Simulation summary

CoCd$_5$O$_6$ (P3m1, trigonal) / CHGNet 0.3.0 (machine-learned potential) / C$_{44}$ 22.41 GPa / Poisson's ratio (Voigt–Reuss–Hill average) 0.386 / longitudinal wave velocity of the polycrystalline aggregate 4.423 km/s / S-wave velocity of the polycrystalline material 1.905 km/s / θ$_D$ from the mean sound velocity 253.0 K